Compound, Space group, Functional, Theoretical band gap [eV]
P2-NaCoO2, P63/mmc, AM05, 0.6